Simulation summary

ZnCdSiF8 (space group Cm)
functional: r2SCAN meta-GGA
remark: doubtful: the cell and its end members may not have kept one structure
Zn₂SiF₈–Cd₂SiF₈ mixing energy (C2/m endmembers as reference): 8.914 meV atom⁻¹